Simulation summary

With DFT-HSE06, we obtain for a Hf-on-Ga substitution neighboring a S-on-O substitution in monoclinic Ga2O3 (remark: Hf_Ga–S_O(+5) may not be converged; the host may rearrange around Hf_Ga–S_O(+5); S_O(+4) may not be converged; the host may rearrange around S_O(+4)) an E_bind (Fermi level at the host's own trapped hole's level, positive means attraction) of -1.62 eV.
With DFT-HSE06, we obtain for a Ga-on-Sb antisite neighboring a Zn-on-Ga substitution in zinc blende GaSb an E_bind (Fermi energy at mid-gap, positive means attraction) of -0.07 eV and an E_bind (Fermi energy at the conduction band edge, positive means attraction) of -0.81 eV.
With DFT-HSE06, we obtain for a P-on-Si substitution neighboring a vacant O site in alpha-quartz SiO2 (P3_221) (remark: the host may rearrange around P_Si–v_O(+2)) an E_bind (P_Si^{+1} + Va_O^{+1} ⇌ (P_Si-Va_O)^{+2}, positive means attraction) of 0.08 eV.
With DFT-HSE06, we obtain for a Si-on-Al substitution neighboring a vacant Al site in θ-Al2O3 (C2/m) (remark: the host may rearrange around Si_Al–v_Al(+2); v_Al(+2) can rearrange into a lower defect; the host may rearrange around v_Al(+2)) an E_bind (Fermi energy at the valence band edge, positive means attraction) of -0.99 eV.
Calculations on an Al-on-Si substitution neighboring an Y-on-Hf substitution in HfSiO4 (I4_1/amd) with DFT-HSE06 yield an E_bind (Al_Si^{0} + Y_Hf^{-1} ⇌ (Al_Si-Y_Hf)^{-1}, positive means attraction) of 0.12 eV and an E_bind (Al_Si^{-1} + Y_Hf^{-1} ⇌ (Al_Si-Y_Hf)^{-2}, positive means attraction) of -0.46 eV.
With DFT-HSE06, we obtain for an As-on-N substitution neighboring a Cd-on-Ga substitution in wurtzite GaN (remark: As_N–Cd_Ga(+3) can rearrange into a lower defect; As_N–Cd_Ga can rearrange into a lower defect) an E_bind (Fermi energy at the valence band edge, positive means attraction) of 1.77 eV.
With DFT-HSE06, we obtain for F on O's site next to Zr on In's site in bixbyite In2O3 (Ia-3) an E_bind (Fermi level at the host's own trapped hole's level, positive means attraction) of -0.47 eV, an E_bind (Fermi energy at mid-gap, positive means attraction) of -0.47 eV, an E_bind (Fermi energy at the conduction band edge, positive means attraction) of -0.47 eV and an E_bind (neutral defects, positive means attraction) of -0.47 eV.
With DFT-HSE06, we obtain for B on Si's site next to P on Si's site in 3C-SiC (F-43m) an E_bind (B_Si^{-1} + P_Si^{+1} ⇌ (B_Si-P_Si)^{0}, positive means attraction) of 0.51 eV.
With DFT-HSE06, we obtain for a Mg-on-Ga substitution neighboring a S-on-As substitution in zinc blende GaAs an E_bind (Mg_Ga^{-1} + S_As^{+1} ⇌ (Mg_Ga-S_As)^{0}, positive means attraction) of 0.83 eV.
Calculations on a S-on-O substitution neighboring a Ta-on-Hf substitution in monoclinic HfO2 with DFT-r2SCAN (remark: the host may rearrange around S_O–Ta_Hf(+7); S_O–Ta_Hf(+7) may not be converged; the host may rearrange around S_O(+6); S_O(+6) may not be converged; a level of S_O–Ta_Hf may be missing) yield an E_bind (S_O^{+6} + Ta_Hf^{+1} ⇌ (S_O-Ta_Hf)^{+7}, positive means attraction) of -1.15 eV.
With DFT-HSE06, we obtain for Ga on a lattice site neighboring the H interstitial in diamond cubic Si an E_bind (Ga_Si^{-1} + H_i^{+1} ⇌ (Ga_Si-H_i)^{0}, positive means attraction) of 1.00 eV.
Calculations on Li on Zn's site next to a vacancy of Ga in InGaZnO4 (P2/m) (an ordered alloy) with PBE0 (remark: the host may rearrange around Li_Zn–v_Ga(-1); Li_Zn–v_Ga can rearrange into a lower defect; the host may rearrange around v_Ga(0); v_Ga can rearrange into a lower defect) yield an E_bind (Li_Zn^{-1} + Va_Ga^{0} ⇌ (Li_Zn-Va_Ga)^{-1}, positive means attraction) of 0.49 eV.
Calculations on a P-on-Si substitution neighboring a P-on-Si substitution in ZrSiO4 (I4_1/amd) with DFT-r2SCAN (remark: some electrons of P_Si–P_Si(-4) may be the host's own; P_Si–P_Si(-4) may not be converged; some electrons of P_Si(-3) may be the host's own) yield an E_bind (P_Si^{-3} + P_Si^{-1} ⇌ (P_Si-P_Si)^{-4}, positive means attraction) of -0.01 eV.
Calculations on a vacant Hf site neighboring a vacant O site in hafnium zirconium oxide HfZrO4 (Pc) (ordered alloy) with DFT-r2SCAN (remark: v_Hf–v_O(-4) may not be converged; v_Hf can rearrange into a lower defect) yield an E_bind (Va_Hf^{-4} + Va_O^{0} ⇌ (Va_Hf-Va_O)^{-4}, positive means attraction) of 0.31 eV.
With DFT-HSE06, we obtain for F on O's site next to Hf on Ge's site in α-quartz GeO2 (P3121) (remark: F_O–Hf_Ge(-1) has rearranged away from the named sites) an E_bind (Fermi energy at the conduction band edge, positive means attraction) of 0.46 eV.
Calculations on a N-on-O substitution neighboring an Y-on-Ti substitution in anatase TiO2 (I4_1/amd) with DFT-r2SCAN (remark: N_O–Y_Ti(+6) may not be converged; the host may rearrange around N_O–Y_Ti(+6); the host may rearrange around N_O(+7); N_O(+7) may not be converged) yield an E_bind (N_O^{+7} + Y_Ti^{-1} ⇌ (N_O-Y_Ti)^{+6}, positive means attraction) of 0.23 eV.